Simulation summary

formula, symmetry, case, functional, remark, result
Hg3Mn4S3Te4, R3m, -, GGA-PBEsol, -, density of states within about 0.4 eV of the Fermi level 0.379 states/eV per atom; spin polarisation near the Fermi level -49.96 %; largest spin moment on one atom 4.358 μB
VW5N6, P3m1, -, TASK, -, density of states within about 0.4 eV of the Fermi level 0.647 states/eV per atom
Ag15Pt, P-6m2, -, r2SCAN+SOC, -, density of states within about 0.4 eV of the Fermi level 0.288 states/eV per atom
GeSi4C2, R3m, (0001) in-plane biaxial strain of +0.5%, rev-vdW-DF2, -, density of states within about 0.4 eV of the Fermi level 0.165 states/eV per atom
Co21Mn2B6, Fm-3m, (001) in-plane biaxial strain of +1.5%, r²SCAN, -, density of states within about 0.4 eV of the Fermi level 0.911 states/eV per atom; spin polarisation near the Fermi level -54.32 %; largest spin moment on one atom 3.587 μB
AlNi5Mn, P4/mmm, -, HSE, not the ground state; doubtful: it relaxed to a cell whose proportions differ from the given one's by over 8%, density of states within about 0.4 eV of the Fermi level 0.386 states/eV per atom; spin polarisation near the Fermi level -40.16 %; largest spin moment on one atom 4.271 μB
NiVGe, Pnma, -, HSE, -, density of states within about 0.4 eV of the Fermi level 0.480 states/eV per atom
CaCu2GeTe4, Aem2, -, GGA-PBEsol, -, density of states within about 0.4 eV of the Fermi level 0.316 states/eV per atom; energy relative to the I-42m order 5.489 meV/atom
AuNi2Pd9, P4/mmm, P = 6 GPa, GGA-PBEsol, -, density of states within about 0.4 eV of the Fermi level 1.465 states/eV per atom; spin polarisation near the Fermi level -30.98 %; largest spin moment on one atom 0.805 μB; magnetocrystalline anisotropy (positive for an easy axis) 0.002 meV/atom; magnetocrystalline anisotropy per volume (positive for an easy axis) 0.025 MJ/m³; orbital moment of the most magnetic element 0.100 μB
Ta2Re2STe7, P3m1, on the lattice of V2Re2STe7, r2SCAN+rVV10, -, density of states within about 0.4 eV of the Fermi level 0.496 states/eV per atom; spin polarisation near the Fermi level 15.10 %; largest spin moment on one atom 0.798 μB
Hf2RuAl3, P63/mmc, +1.2% uniaxial strain along [11-20], r²SCAN, -, "density of states within about 0.4 eV of the Fermi level 0.679 states/eV per atom; energy relative to the unstrained cell 1.510 meV/atom; uniaxial stress, positive in tension 2.464 GPa"
Zr5Al3, I4/mcm, -, BEEF-vdW, "doubtful: the average over energy may be far from the value at the Fermi level itself, and can even change the other way", density of states within about 0.4 eV of the Fermi level 1.113 states/eV per atom
Al3NiRhPt, P4mm, -, optB88-vdW, -, density of states within about 0.4 eV of the Fermi level 0.393 states/eV per atom
Nb3Si5C8, P3m1, -, SCAN, -, density of states within about 0.4 eV of the Fermi level 0.332 states/eV per atom
Pt9MnHf2, P4/mmm, non-spin-polarized, r²SCAN, -, density of states within about 0.4 eV of the Fermi level 0.898 states/eV per atom
Cu6LuSe8, Fm-3m, -, HSE, -, density of states within about 0.4 eV of the Fermi level 0.271 states/eV per atom